Compound & System & Theory & Remark & Result \\
\hline
non-crystalline In–Ga–Zn oxide with [In]:[Ga]:[Zn] = 2:1:1 & Zn atom (neighbours O at 1.84, 1.89 and 1.96 Å; nearest metal Ga at 3.03 Å), defect-free, quenched sample 6 & r²SCAN & not checked against measurements; a learned potential made the glass & initial-state Zn 1s core-level binding energy shift relative to the Zn average in the defect-free film 0.46 eV \\
amorphous InGaZnO4 quenched at 270 K/ps & Zn atom (bonded to 4 O; 3.36 Å from the defect) at interstitial H (charge -1; as a hydroxyl; nearest metals Zn at 2.5 Å, In at 2.7 Å, Ga at 2.9 Å, In at 3.0 Å and In at 3.0 Å) & r²SCAN & not checked against measurements; a learned potential made the glass; it may ionize in a larger cell; metals trap two of the electrons, and in HSE06 such forms are almost never as stable as charge +1; without the cell's charged background, about 0.2 eV higher per unit of positive charge; with the core hole its sign may differ & initial-state Zn 1s core-level binding energy shift relative to the Zn average in the defect-free film 0.09 eV; initial-state Zn 1s core-level binding energy shift relative to the same atom in the defect-free structure 0.05 eV \\